We ran HSE06//r2SCAN+rVV10 on initially bare amorphous HfO2, after adsorbing 2.5 HBr per nm² (1.20 nm² cell) (remark: a rebuilt layer, which a real surface needn't reach; one patch of a glass that a learned potential made) and found that its E_v of the slab's upper half relative to E_vac is -7.32 eV and its conduction band edge of the slab's upper half on the absolute (vacuum) scale is -2.41 eV.